{"compound": "monoclinic hafnium oxide", "space_group": "P21/c", "system": "niobium-fluorine pair (Nb_Hf–F_i), charge -1, spin 1/2, about C1 symmetry, nucleus: Hf with 7 O at 2.04 to 2.26 Å, 3.44 Å from the atom with the most spin", "method": "PBEsol on HSE06 geometries", "net spin within the atom's Voronoi cell [electrons]": 0.008}
{"compound": "ordered Hf0.5Zr0.5O2", "space_group": "Pc", "system": "silver atom occupying a hafnium lattice site (AgHf), polar orthorhombic phase, Hf and Zr in alternate (001) planes, charge 0, spin 1/2, about C1 symmetry, nucleus: Hf with 7 O at 2.09 to 2.25 Å, 3.79 Å from the atom with the most spin", "method": "PBEsol on HSE06 geometries", "net spin within the atom's Voronoi cell [electrons]": 0.003}
{"compound": "4H-SiC", "space_group": "P63mc", "system": "S on C's site next to vanadium (V, which isn't a vacancy) on Si's site, 4H polytype, charge +2, spin 1/2, on the quasi-cubic site of C and the quasi-cubic site of Si, about Cs symmetry, nucleus: Si with 4 C at 1.86 to 1.93 Å, 2.67 Å from the atom with the most spin, mean of 2 alike", "method": "PBEsol on HSE06 geometries", "net spin within the atom's Voronoi cell [electrons]": 0.019}
{"compound": "diamond-cubic germanium", "space_group": "Fd-3m", "system": "vacancy-fluorine pair (V_Ge–F_i), at the measured lattice, charge -1, spin 1, about Cs symmetry, nucleus: Ge with 3 Ge at 2.47 to 2.53 Å, 3.36 Å from the atom with the most spin", "method": "PBEsol on HSE06 geometries", "remark": "the ground state is unsure; probably depends on the cell's size; not a gapped ground state in this method", "net spin within the atom's Voronoi cell [electrons]": 0.132}
{"compound": "3C-gallium phosphide", "system": "oxygen-tellurium pair (OP–TeP), charge +1, spin 1/2, about C1 symmetry, nucleus: Ga with 3 P at 2.36 to 2.37 Å, with the most spin", "method": "HSE06 hybrid DFT", "remark": "this charge is never the stable one", "net spin within the atom's Voronoi cell [electrons]": 0.391, "s-orbital spin population in the atom's PAW sphere [electrons]": 0.106, "p-orbital spin population in the atom's PAW sphere [electrons]": 0.202, "d contribution to the site's PAW-sphere spin magnetisation [electrons]": -0.002}
{"compound": "wurtzite gallium nitride", "space_group": "P63mc", "system": "fluorine-lithium pair (FN–LiGa), charge +1, spin 1/2, about Cs symmetry, nucleus: F with 1 Li at 2.07 Å and 3 Ga at 2.13 to 2.26 Å, part of the defect, 3.42 Å from the atom with the most spin", "method": "PBEsol on HSE06 geometries", "net spin within the atom's Voronoi cell [electrons]": 0.001}
{"compound": "diamond cubic silicon", "space_group": "Fd-3m", "system": "platinum-selenium pair (PtSi–SeSi), charge 0, spin 1, about C3v symmetry, nucleus: Se with 3 Si at 2.42 Å and 1 Pt at 2.50 Å, part of the defect, 2.5 Å from the atom with the most spin", "method": "DD-PBE0 on HSE06 geometries", "remark": "the ground state is unsure; sensitive to the k-mesh", "net spin within the atom's Voronoi cell [electrons]": 0.037}
{"compound": "tetragonal strontium titanate", "system": "palladium atom occupying a titanium lattice site (PdTi), charge -2, spin 1, about Ci symmetry, nucleus: Ti with 6 O at 1.80 to 2.02 Å, 3.9 Å from the atom with the most spin, mean of 4 alike", "method": "DD-PBE0 on HSE06 geometries", "remark": "some of the distortion may be the host's own", "net spin within the atom's Voronoi cell [electrons]": 0.025}